Computed values

Crystal & Space group & System & Theory & Calculated E$_{gap}$ [eV] \\
\hline
Mg4ZnGa & P4/mmm & (110) surface, 11.5 Å film & HSE06 hybrid DFT & 0.00 \\
Ag1 Ga2 Pt2 & P4/mbm & (100)-oriented surface, 11.1 Å slab & DFT (PBEsol) & 0.00 \\
strontium monofluorophosphate & P2$_1$/c & (001)-oriented surface, 3.4 Å slab & HSEsol & 6.30 \\
HfSn2S2Se4 & C2/m & - & HISS+SOC & 1.11 \\